Calculated properties

Ca4MnO5 (space group I4/m) by r2SCAN+U => rms displacement along one axis at 0 K (Ca) 0.044 Å, rms displacement along one axis at 0 K (Mn) 0.049 Å, rms displacement along one axis at 0 K (O) 0.059 Å
Li3AuO3 (space group P4_2/mnm) by r2SCAN => rms displacement along one axis at 0 K (Li) 0.085 Å, rms displacement along one axis at 0 K (Au) 0.031 Å, rms displacement along one axis at 0 K (O) 0.056 Å
Na2UO2(BO3) (space group Cmcm) by r2SCAN+U => rms displacement along one axis at 0 K (Na) 0.077 Å, rms displacement along one axis at 0 K (U) 0.027 Å, rms displacement along one axis at 0 K (B) 0.054 Å, rms displacement along one axis at 0 K (O) 0.066 Å
Ca4BiSbO (space group I4mm) by r2SCAN+rVV10 => rms displacement along one axis at 0 K (Ca) 0.053 Å, rms displacement along one axis at 0 K (Bi) 0.034 Å, rms displacement along one axis at 0 K (Sb) 0.039 Å, rms displacement along one axis at 0 K (O) 0.066 Å